Computed values

formula & space group & case & method & energy of CH4's fragments side by side in RPBE [eV] \\
\hline
LaNi2Al3 & Cmcm & (110) surface & RPBE & 0.11 \\